## CaPd4Au8 [C2/m], neutral O interstitial, 26-atom cell, from the pure elements
r²SCAN results
formation energy: -0.54 eV

## Ni3CuAl2 [No. 123]
PET-OMat-S (machine-learned potential) results
formation energy: -0.45 eV per atom